DFT results

optB88-vdW//rev-vdW-DF2 run on Nb(CH3)3Cl2* dissociation to Nb(CH3)3Cl* + Cl* on the (10-12) face of Si-terminated NbSi2 carrying 6.5 CH3 per nm², surface cell area 1.53 nm² (remark: the same calculation in rev-vdW-DF2 missed its lab check on clean surfaces' barriers; the barrier may be far too high, as the path may not begin at the reactant's lowest pose; the surface itself rearranges; the layer rearranges into a higher form than its reference, and a lower one may exist; may include a further rebuilding of the surface; no saddle was found on the path; it binds differently on the clean surface) finished: ΔE_max of the proposed path (covered − clean surface, gas-phase reference) = 2.59 eV
RPBE//rev-vdW-DF2 run on the reaction AlCl3* → AlCl2* + Cl* on Al-terminated Al3Ta(110) precovered with 8.6 CH3 per nm², 1.4 nm² cell (remark: the layer has a lower arrangement that the search missed; no saddle was found on the path; it binds differently on the clean surface) finished: ΔE_max of the proposed path (covered − clean surface, gas-phase reference) = 4.04 eV
optB88-vdW//rev-vdW-DF2 run on bond scission in Ir(CH2CHCH2)3* to give Ir(CH2CHCH2)2* and CH2CHCH2* on Ir(111) with a pre-existing CO adlayer of density 5.6 nm⁻², surface cell area 1.61 nm² (remark: the same calculation in rev-vdW-DF2 missed its lab check on clean surfaces' barriers; the barrier may be too high, as the path starts above the reactants' lowest state; no saddle was found on the path; it binds differently on the clean surface; the clean surface's value is doubtful) finished: ΔE_max of the proposed path (covered − clean surface, gas-phase reference) = 0.38 eV
rev-vdW-DF2 run on reaction Sc(MeCp)3* → Sc(MeCp)2* + (MeCp)* on Al/Sc-terminated Al3Sc(111) precovered with 6.9 H per nm², surface cell area 2.03 nm² (remark: this method missed its lab check on clean surfaces' barriers; the barrier may be too high, as the path starts above the reactants' lowest state; the surface itself rearranges; the search may have missed a lower arrangement of the layer; no saddle was found on the path; the clean surface's value is doubtful) finished: ΔE_max of the proposed path (covered − clean surface, gas-phase reference) = 0.15 eV